gaseous HfF3, at 10 Pa with 100 Pa N₂ as the bath gas | unimolecular rate theory on ωB97M-V//PBE0-D3(BJ) (remark: this method missed its lab check on main-group rates) | upper bound on the total one-step unimolecular decomposition rate constant, as log10(k/s⁻¹), at 100 °C: -74.1 | upper bound on the total one-step unimolecular decomposition rate constant, as log10(k/s⁻¹), at 200 °C: -55.6 | upper bound on the total one-step unimolecular decomposition rate constant, as log10(k/s⁻¹), at 300 °C: -43.6 | upper bound on the total one-step unimolecular decomposition rate constant, as log10(k/s⁻¹), at 400 °C: -35.2
bare monoclinic-phase HfO₂ (1̄11) substrate, C atom (bonded to 3 H and C; 1.9 Å above the adsorbate-free surface's top heavy atom; one of 2 alike) of intact adsorbed AlEt3, adsorbed at a surface density of 0.76 × 10¹⁴ per cm² | r2SCAN ΔSCF on r2SCAN+rVV10 geometries (remark: not checked against measurements) | C 1s CLS (zero at C attached to 3 H and C in gas-phase AlEt3): -0.64 eV | initial-state part of the C 1s shift (relative to C bonded to 3 H and C in gaseous AlEt3): 0.64 eV | final-state (screening) part of the C 1s shift (relative to C bonded to 3 H and C in gaseous AlEt3): -1.28 eV